## Cs2Pt3S2Se2 (Fmm2), -2% biaxial strain in the (001) plane
PBEsol results
distance from Pt to its farthest first-shell neighbor: 2.466 angstrom
perpendicular strain ε<sub>⊥</sub> along the (001) normal: 2.494 %